1. LaLuAl2O6 (R32), +2% uniaxial strain along [0001]: DFT-PBEsol a-axis lattice constant 5.278 Å, lattice parameter c 13.08 Å, calculated density 7.322 g/cm^3, average nearest-neighbour interatomic distance 1.981 Å, minimum first-shell coordination distance d_min of Lu 2.219 Å, longest Lu–X distance (X = first-shell neighbor) 2.219 Å
2. LuCsC2O6 (C2/c), uniaxial ε_[100] = +2%, ε⊥ = 0: DFT-r2SCAN theoretical minimum direct band gap 5.235 eV